gaseous Hf(NH2)(OMe)3 by PBE0-D3(BJ) => r(Hf-N) between the central atom and the ligand 2.037 Å, r(Hf-O) between the central atom and the ligand 1.919 Å, IAO atomic charge at the Hf centre 1.56 e, QTAIM charge on the central Hf 2.65 e